When SrLa2Ta2N6 (I4/mmm) is calculated with HSE06 + SOC, the thermopower of the undoped material at 600 K assuming DOS-proportional scattering is -17 μV/K. We ran G0W0 and the Wannier-Mott model, for the lowest exciton, which may be dark or indirect on monoclinic Pb₅S₂I₆ (C2/m) (using the r2SCAN-rVV10 relaxed structure) (remark: with the binding by the Wannier–Mott model) and found that its calculated Eg^opt is 2.69 eV. Measurements on it find an optical gap of 2.0 eV (approximate value, reflection spectra). When a V_Se center in monoclinic Cu₂CdSiSe₂S₂ (C2) is calculated with HSE06, the (2+/0) charge transition level above the VBM is 0.24 eV, the (2+/0) charge transition level below the CBM is 1.62 eV, the (0/-) charge transition level above the VBM is 1.80 eV and the (0/-) charge transition level below the CBM is 0.07 eV. We ran r²SCAN with HSE06 band edges on a La_Ba center in barylite-1O (BaBe₂Si₂O₇) (in the growth limit that most favours this defect) (remark: further charges may be stable) and found that its defect formation energy ΔHD,q (q = +1, EF = EV) is -3.73 eV. We ran r²SCAN + SOC on p-type conduction in triclinic Ag₄Hg₃Sn₂Se₉ (silver mercury tin selenide) (P1) (remark: The undoped crystal's own electrons and holes change the coefficient by 10 μV/K or more up to 10¹⁸ per cm³ at 600 K and up to 10¹⁹ at 900 K, and the second set's often at heavier doping and lower temperature too. Those values, of which some even have their sign reversed, hang on the gap, and on giving electrons and holes the same relaxation time. r2SCAN usually makes a gap too narrow. HSE06 gives these bands a gap of 0.95 eV) and found that its maximum PF/τ at 300 K is 6.4 ×10¹⁰ W/(m K² s) and its maximum PF/τ at 600 K is 17 ×10¹⁰ W/(m K² s). When triclinic AlPSe₃S (P1) is calculated with r²SCAN+rVV10, the one-dimensional r.m.s. amplitude of vibration of aluminum atoms at 0 K is 0.054 Å, the one-dimensional r.m.s. amplitude of vibration of phosphorus atoms at 0 K is 0.047 Å, the one-dimensional r.m.s. amplitude of vibration of selenium atoms at 0 K is 0.047 Å and the one-dimensional r.m.s. amplitude of vibration of sulfur atoms at 0 K is 0.056 Å. We ran r2SCAN on the 193Ir Mössbauer spectrum of TiIrPdAl (I-4m2) and found that its Ir quadrupole splitting is -1.68 mm/s, its electric field gradient Vzz at Ir is -10.9 ×10²¹ V/m² and its electric field gradient asymmetry η at the iridium nucleus is 0.00. When a Nb_Hf center in La₂Hf₂O₇ pyrochlore is calculated with r²SCAN with HSE06 band edges, the (+/0) charge transition level above the VBM is 4.33 eV, the (+/0) charge transition level below the CBM is 1.65 eV, the (0/-) charge transition level above the VBM is 4.79 eV, the (0/-) charge transition level below the CBM is 1.19 eV, the (-/2-) charge transition level above the VBM is 4.87 eV and the (-/2-) charge transition level below the CBM is 1.11 eV. We ran r2SCAN on the 193Ir Mössbauer parameters of orthorhombic intermetallic Ti₂Ir (Cmcm) and found that its Ir quadrupole splitting is 1.93 mm/s, its electric field gradient Vzz at Ir is 12.5 ×10²¹ V/m² and its electric field gradient asymmetry η at the iridium nucleus is 0.09. We ran r2SCAN on Ac2Pd2Au (Cmmm) and found that its electric field gradient Vzz at Au is -29.0 ×10²¹ V/m², its electric field gradient asymmetry η at the gold nucleus is 0.06, its absolute value of eQV_zz/h at the gold nucleus is 384 MHz and its highest Au NQR frequency is 192 MHz. We ran r²SCAN + SOC on orthorhombic intermetallic NiPd₃Cu₄ (Immm) and found that its anisotropy constant K is 0.0084 MJ/m³ and its magnetic anisotropy energy (MAE) is 0.0053 meV per magnetic atom. We ran HSE06 on interstitial H in MgB2C2 (Cmce) and found that its (+/-) charge transition level above the VBM is 1.28 eV and its (+/-) charge transition level below the CBM is 0.61 eV. We ran r²SCAN with HSE06 band edges on a Caᵢ center in monoclinic CaV₂O₆ (calcium vanadium oxide) (C2/m) (in the growth limit that most favours this defect) (remark: further charges may be stable) and found that its defect formation energy at mid-gap is -0.30 eV. When the ZnGeAs₂ (100) [I-42d]/Si₃Ge (110) [P-4m2] [diamond structure (100)] interface, coincidence cell 3 is calculated with r²SCAN+rVV10 with dielectric-dependent hybrid r²SCAN band edges (remark: not checked against measurements), the VBO (ZnGeAs₂ − Si₃Ge) is 0.28 eV and the CBO (ZnGeAs₂ − Si₃Ge) is 0.46 eV. We ran r2SCAN on orthorhombic intermetallic PuNi (Cmcm) and found that its lowest volume plasmon energy Ep is 12.97 eV. We ran r²SCAN with HSE06 band edges on a Mg_Tm center in double perovskite Ba₂TmNbO₆ (in the growth limit that most favours this defect) (remark: further charges may be stable) and found that its defect formation energy at mid-gap is -0.32 eV.